Al3Zr (Pm-3m), Al vacancy by PBEsol + dilute-defect thermodynamics with r2SCAN vibrations (remark: the same calculation in r2SCAN missed its lab check on diffusion in compounds) → log10 of the equilibrium defect concentration per lattice site at 400 °C in the stoichiometric crystal -5.7, log10 of the equilibrium defect concentration per lattice site at 400 °C with 0.2 at.% excess Al -6.8, log10 of the equilibrium defect concentration per lattice site at 400 °C with 0.2 at.% excess Zr -4.8
amorphous Si3N4 with 4.3 NH2 and 4.3 NH per nm², reaction [C4H10O3Si]H* + HfCp(NMe2)3 → [C4H10O3Si]Hf(C5H5)(NMe2)2* + HNMe2 (HfCp(NMe2)3 = (cyclopentadienyl)tris(dimethylamido)hafnium) at a full inhibitor layer of butyltrihydroxysilane (bound by Si(nBu)(OH)3 + NH2* → SiC4H11O3* + NH3; 3.4 per nm²), less one molecule per cell,, 1.16 nm² cell, gas at 10 Pa by transition-state theory on ωB97M-V//r2SCAN+rVV10 (remark: not checked against measurements; its edge-sharing tetrahedra may be unusually reactive; one patch of a glass that a learned potential made; the reference layer relaxed to a lower form; the slab has a lower form; with estimated vibrations) → log10 of the site-normalised net rate (s⁻¹) at 150 °C, parallel reactions not considered 4.1, log10 of the site-normalised net rate (s⁻¹) at 250 °C, parallel reactions not considered 4.1, log10 of the site-normalised net rate (s⁻¹) at 350 °C, parallel reactions not considered 4.0
amorphous InGaZnO_x (In/Ga/Zn molar ratio 2/1/1), Ga atom (bonded to 4 O; 3.52 Å from the defect) at interstitial H (charge +1; as a hydroxyl; nearest metals Ga at 2.3 Å, In at 2.4 Å, Ga at 2.5 Å, Ga at 2.8 Å and In at 3.0 Å) by HSE06 on r2SCAN geometries (remark: such values missed their lab check; a learned potential made the glass) → ⁷¹Ga C_Q -21.0 MHz
low quartz (silica), complex of C replacing O and S replacing O, charge 0, atom: C with 1 S at 1.78 Å and 2 Si at 1.79 Å, part of the defect by HSE06 ΔSCF on r2SCAN geometries (remark: such values missed their lab check) → C 1s core-level shift with respect to C_Si in the 0 charge state -9.40 eV
layered hexagonal (held flat) GaN with Er on 50% of the cation sites, stress-free, one quasi-random Ga24Er24N48 cell by HSE06 on r2SCAN+rVV10 geometries (remark: not checked against measurements) → E − E$_{wz}$ 149.2 meV per formula unit
reaction of adsorbed cyclo[C(C(C)(CH$_{3}$))CHCHC(CH$_{2}$)CHCH] with adsorbed O to adsorbed cyclo[C(C(C)(CH$_{3}$))CHCC(CH$_{2}$)CHCH] and OH on Ru(0001) by harmonic transition-state theory on RPBE//rev-vdW-DF2 → base-10 logarithm of the per-site forward rate constant in s⁻¹ at 200 °C and unit coverages -5.4, base-10 logarithm of the per-site forward rate constant in s⁻¹ at 300 °C and unit coverages -2.1, base-10 logarithm of the per-site forward rate constant in s⁻¹ at 400 °C and unit coverages 0.2, base-10 logarithm of the per-site reverse rate constant in s⁻¹ at 300 °C and unit coverages 6.4
gas-phase reaction La(iPr)3 → La(iPr)2 + iPr by PBE0-D3(BJ) → d$_{reactant}$(La-C), leaving ligand 2.461 Å, total Wiberg-Mayer bond order to the dissociating ligand 0.75, relaxed stretching force constant of the bond being broken 128 N/m, net Bader charge on the leaving group in the reactant -0.59 e, electronic dissociation energy with fragments kept at their geometries in the reactant 282 kJ/mol
tungsten diiodide (WI$_{2}$) (Cmce, orthorhombic) by rev-vdW-DF2 (remark: not checked against measurements) → free energy of formation at 200 °C from solid tungsten and I2 gas at 1 bar, with harmonic phonons -0.151 eV per atom, free energy of formation at 300 °C from solid tungsten and I2 gas at 1 bar, with harmonic phonons -0.098 eV per atom, free energy of formation at 400 °C from solid tungsten and I2 gas at 1 bar, with harmonic phonons -0.044 eV per atom
a-In-Zn-O (cation ratio In:Zn = 1:3), O atom (neighbours Zn at 1.93 Å (which has 4 O), Zn at 2.00 Å (4 O), Zn at 2.07 Å (3 O), In at 2.10 Å (5 O); 2.45 Å from the defect) at an O vacancy holding one H (charge +1; as H on metal; the missing O was bonded to 3 In and 1 Zn; nearest metals Zn at 2.0 Å, In at 2.1 Å, In at 2.2 Å, In at 2.7 Å and Zn at 2.8 Å) by LAK on r2SCAN geometries (remark: such values missed their lab check; a learned potential made the glass) → ¹⁷O NMR quadrupolar coupling parameter C_Q 1.58 MHz, EFG asymmetry parameter η 0.47
gaseous AsF2Cl, name: chlorodifluoroarsine by binary-encounter-Bethe (BEB) theory on Hartree-Fock orbitals with an ωB97M-V threshold (remark: not checked against measurements) → total EI cross section (12 eV) 0.0169 Å², total EI cross section (15 eV) 0.507 Å², total EI cross section (20 eV) 1.79 Å², total EI cross section (30 eV) 4.24 Å², total EI cross section (50 eV) 6.60 Å², total EI cross section (70 eV) 7.36 Å²
a-Al$_{2}$O$_{3}$ surface at a coverage of 7.2 F atoms per nm², band of the Al-F stretch of F bonded to Al (the lower in wavenumber of 2 such; 2 modes per cell), 1.1 nm² supercell by r2SCAN+rVV10 (remark: such values missed their lab check in r2SCAN+rVV10; one small patch, and a learned potential made the glass) → mean harmonic wavenumber weighted by IR intensity 854 cm^-1
reduced-density amorphous InGaZnO$_{4}$ (ρ = 5.53 g cm⁻³), O atom (bonded to 2 In, 1 Ga and 1 Zn at 1.90 to 2.26 Å), defect-free, melt-quenched sample 7 by HSE06 on r2SCAN geometries (remark: such values missed their lab check; a learned potential made the glass) → ¹⁷O NMR quadrupolar coupling parameter C_Q 3.68 MHz
pristine W(110), Cl atom (in Cl2Mo; bonded to Mo, and to W of the surface; one of 2 alike) of reacted MoOCl4 (split into Cl2Mo (on W), O (on W) and 2 × Cl (on W)), θ = 0.88 nm⁻² by r2SCAN on r2SCAN+rVV10 geometries (remark: other products may be lower) → Cl Bader charge (ground state) -0.61 e, q$_{Bader}$(Cl) with the core hole (hole charge included) -0.07 e, ΔN$_{Bader}$ of the adsorbate (core-hole state minus ground state, overestimates charge transfer) 0.72
isolated Ru adatom on Ta(110) with 25% Ni in the top layer by PBEsol (remark: the added element's arrangement is assumed) → adatom–surface-atom exchange energy -0.615 eV
F-Si(110) surface with each top Si atom singly terminated, etch step (*Si)(*SiF)SiF2 + HF(g) → (*SiF)SiF3 + *SiH (HF breaking the Si-Si back bond; once the site has reacted with 1 F2), 1.25 nm² supercell by r2SCAN+rVV10 (remark: this method missed its lab check on barriers) → forward barrier from the adsorbed state 1.37 eV, transition state energy E$_{TS}$ referenced to the free reactants 1.03 eV, reverse activation barrier 3.04 eV
CaPd$_{5}$ (P6/mmm, hexagonal) by LAK (remark: not checked against measurements) → product of bulk resistivity and electron mean free path for current along a, with constant mean free path 12.7 ×10⁻¹⁶ Ω m², ρλ along the c axis at constant λ 6.89 ×10⁻¹⁶ Ω m², (ρ₀λ)_avg, average over transport directions, constant mean free path 9.90 ×10⁻¹⁶ Ω m²